DFT results

DFT-HSE06 run on LaMoO₃ (space group Pnma, No. 62) finished: calculated band gap = 2.6 eV